GGA-PBEsol predicts that Ag<sub>2</sub>Al<sub>2</sub>SSe<sub>3</sub> (C2, monoclinic) (+3.6% [100] uniaxial strain) has a mean atomic volume of 23 A^3/atom.

r²SCAN predicts that MgIn2GeN4 (I-4) has a hole effective mass m<sub>h</sub>* harmonically averaged over directions of 0.401 m0.

HSE predicts that CdHg<sub>3</sub>ZnSTe<sub>4</sub> (Cm, monoclinic) (remark: doubtful: it includes the strain energy of another functional's geometry) has an enthalpy of mixing ΔH<sub>mix</sub> from the Cm end members Cd<sub>4</sub>ZnSTe<sub>4</sub> and Hg<sub>4</sub>ZnSTe<sub>4</sub> of -10.47 meV atom⁻¹.

GGA-PBEsol gives K<sub>2</sub>Ca<sub>2</sub>PAs (P4mm, tetragonal) an ε(0) of 16.

r²SCAN predicts that V<sub>5</sub>In (Cmmm, orthorhombic) has a bulk resistivity at room temperature of 56 micro-ohm cm.

GGA-PBEsol predicts that HgCdZn2Te4 (P-4m2) (remark: doubtful) has a lattice contribution to the c-axis thermal conductivity at room temperature of 1.776 W/m-K.

HSE gives RhNi2Ag3 (P4/mmm) a density of states N(E) averaged over approximately E<sub>F</sub> ± 0.2 eV of 0.344 states/eV per atom, a spin polarisation near the Fermi level of -30.47 % and a highest spin moment of any atom of 1.299 μ_B.

GGA-PBEsol predicts that ZnAgLiBr₄ (No. 82) has a mean atomic volume of 27 A^3/atom.

PET-OMAD-S (machine-learned potential) gives SrSnC (P4/nmm) a G<sub>Hill</sub> of 32.76 GPa, a Young's modulus (Voigt–Reuss–Hill average) of 79.95 GPa, an elastic stiffness c11 of 82.84 GPa, an elastic stiffness c12 of 30.25 GPa, an elastic stiffness c13 of 22.90 GPa and an elastic stiffness c33 of 112.8 GPa.

GGA-PBEsol gives Na2TaBiO6 (R3) (+1.6% biaxial strain in the (10-10) plane) an energy relative to the unstrained structure of 4.746 meV atom⁻¹ and an average in-plane normal stress (+ tensile, − compressive) of 3.746 GPa.

OFR2 gives FeNi<sub>5</sub> (P-6m2, hexagonal) a formation energy of 0.0 eV atom⁻¹.

GGA-PBEsol predicts that Ga<sub>5</sub>AlN<sub>4</sub>Sb<sub>2</sub> (Pmm2, orthorhombic) (remark: without LO-TO splitting) has an ω<sub>max</sub>(Γ) of 674 cm⁻¹.

DFT-LDA predicts that Lu2NS (P63/mmc) has a formation energy of -2.1 eV atom⁻¹.

G0W0+BSE predicts that rubidium hexafluorotantalate (RbTaF<sub>6</sub>) (Fm-3m, cubic) (+3% strain along the [111] axis, no transverse cell relaxation) has an electron–hole binding energy of the lowest direct excitonic state of 4.972 eV, an excitation energy of the lowest-lying bright excitonic state of 7.108 eV and a refractive index at 589 nm including excitonic effects of 1.317.

HISS gives KLiCu<sub>2</sub>Br<sub>4</sub> (I222, orthorhombic) (+1% strain along the [010] axis, no transverse cell relaxation) a computed band gap of 4.1 eV.

EAM (force field) predicts that Ti<sub>4</sub>PtAg (P4/mmm, tetragonal) (remark: doubtful: it relaxed to a cell whose proportions differ from the given one's by over 8%; without LO-TO splitting) has an ω<sub>max</sub>(Γ) of 262 cm⁻¹.